First-principles data

Compound; Space group; Functional; Result
Co4Hf4Ge7; I4/mmm, No. 139; r2SCAN; "Hf 5d PDOS at EF (states/eV/Hf atom) 0.56; Co 3d PDOS at EF (states/eV/Co atom) 0.83; Ge 4s PDOS at EF (states/eV/Ge atom) 0.018; Ge 4p PDOS at EF (states/eV/Ge atom) 0.14"
CaPdPb; P-62m; r2SCAN; "Ca 3d PDOS at EF (states/eV/Ca atom) 0.36; Pd 4d PDOS at EF (states/eV/Pd atom) 0.16; Pb 6s PDOS at EF (states/eV/Pb atom) 0.025; Pb 6p PDOS at EF (states/eV/Pb atom) 0.78"
Al5GaAg6; C2/m, No. 12; r2SCAN; "Ag 4d PDOS at EF (states/eV/Ag atom) 0.058; Ga 4s PDOS at EF (states/eV/Ga atom) 0.14; Ga 4p PDOS at EF (states/eV/Ga atom) 0.29; Al 3p PDOS at EF (states/eV/Al atom) 0.28"
hexagonal GaMn3; -; r2SCAN; "Mn 3d PDOS at EF (states/eV/Mn atom) 0.59; Ga 4s PDOS at EF (states/eV/Ga atom) 0.035; Ga 4p PDOS at EF (states/eV/Ga atom) 0.21"
Cr8NiCu3S16; R3m, No. 160; r2SCAN; "Cu 3d PDOS at EF (states/eV/Cu atom) 0.47; Ni 3d PDOS at EF (states/eV/Ni atom) 1.11; Cr 3d PDOS at EF (states/eV/Cr atom) 0.28; S 3p PDOS at EF (states/eV/S atom) 0.31"
CuAgAl; P21/m; r2SCAN; "Cu 3d PDOS at EF (states/eV/Cu atom) 0.084; Ag 4d PDOS at EF (states/eV/Ag atom) 0.054; Al 3p PDOS at EF (states/eV/Al atom) 0.35"
SnPd15Y4; P4/mmm, No. 123; r2SCAN; "Y 4d PDOS at EF (states/eV/Y atom) 0.30; Pd 4d PDOS at EF (states/eV/Pd atom) 0.12; Sn 5s PDOS at EF (states/eV/Sn atom) 0.020; Sn 5p PDOS at EF (states/eV/Sn atom) 0.27"
Ga5Rh3Mg2; C2/c, No. 15; r2SCAN; "Rh 4d PDOS at EF (states/eV/Rh atom) 0.48; Ga 4s PDOS at EF (states/eV/Ga atom) 0.058; Ga 4p PDOS at EF (states/eV/Ga atom) 0.31"
AuCu4Sb; F-43m, No. 216; r2SCAN; "Cu 3d PDOS at EF (states/eV/Cu atom) 0.066; Au 5d PDOS at EF (states/eV/Au atom) 0.065; Sb 5s PDOS at EF (states/eV/Sb atom) 0.031; Sb 5p PDOS at EF (states/eV/Sb atom) 0.29"
CaYAu3; Cmcm; r2SCAN; "Ca 3d PDOS at EF (states/eV/Ca atom) 0.54; Y 4d PDOS at EF (states/eV/Y atom) 1.16; Au 5d PDOS at EF (states/eV/Au atom) 0.056"
Co8MgSc3; R3m, No. 160; r2SCAN; "Sc 3d PDOS at EF (states/eV/Sc atom) 0.47; Co 3d PDOS at EF (states/eV/Co atom) 1.23"
Cu5Ca4P6; Cmcm, No. 63; r2SCAN; "Ca 3d PDOS at EF (states/eV/Ca atom) 0.19; Cu 3d PDOS at EF (states/eV/Cu atom) 0.29; P 3p PDOS at EF (states/eV/P atom) 0.54"